We ran r²SCAN on an O atom (bonded to 2 In, 1 Ga and 2 Zn; 3.01 Å from the defect) at an O vacancy (charge 0; the missing O was bonded to 1 In, 1 Ga and 2 Zn; nearest metals In at 1.7 Å, Zn at 1.9 Å, Zn at 2.1 Å, Ga at 2.6 Å and In at 3.3 Å) in amorphous InGaZnO4 (remark: not checked against measurements; a learned potential made the glass; with the core hole its sign may differ) and found that its initial-state ΔBE(O 1s) vs. the O mean in the defect-free film is 0.01 eV and its initial-state O 1s core-level binding energy shift relative to the same atom in the defect-free structure is 0.00 eV.